First-principles data

formula & symmetry & case & functional & remark & log₁₀ K_eq for the pairing reaction X + Y ⇌ XY at 100 °C (dilute limit, concentrations normalized per host atom) & log₁₀ K_eq for the pairing reaction X + Y ⇌ XY at 400 °C (dilute limit, concentrations normalized per host atom) \\
\hline
copper & Fm-3m & Ru_Cu–P_Cu defect pair, supercell size: 108 sites & PBEsol on rescaled r2SCAN geometries & not checked against measurements; only an order of magnitude, with no vibrational entropy & 6.1 & 3.9 \\